{"compound": "HfZrO", "space_group": "P3m1", "method": "DFT-PBEsol", "frequency of the lowest Γ-point optical mode (negative values denote imaginary frequencies) [cm^-1]": 101.2, "e-ph resistivity at 300 K (I ∥ ab) [μΩ cm]": 37.35, "e-ph resistivity at 300 K (I ∥ c) [μΩ cm]": 13.91, "electron-phonon coupling constant λ": 0.341, "electronic mean free path ℓ at 300 K [nm]": 7.544}
{"compound": "AgPtAs", "space_group": "F-43m", "method": "DFT-r2SCAN", "frequency of the lowest Γ-point optical mode (negative values denote imaginary frequencies) [cm^-1]": 121.9}